{"formula": "MgCuF6", "sg": "C2/m", "xc": "r²SCAN", "remark": "doubtful: it includes the strain energy of another functional's geometry", "formation energy [eV per atom]": -2.04}
{"formula": "Lu5GdN6", "sg": "C2/m", "xc": "r²SCAN", "volume [Å³ per atom]": 13.6}